Computed values

DFT (PBEsol) run on CuC4N2H4Cl2, Cd-on-Cu substitution (Cd_{Cu}) in a sheet, substitution level 1/4 (remark: doubtful: the cells may be in different spin or electronic states, so their differences needn't come from the stated change) finished: calculated widest gap near the Fermi level = 0.517 eV, calculated gap between filled and empty levels = 0.517 eV
DD-PBE0 run on Rb2PtTe2 (C2/m, no. 12) finished: calculated widest gap near the Fermi level = 1.933 eV, calculated gap between filled and empty levels = 1.933 eV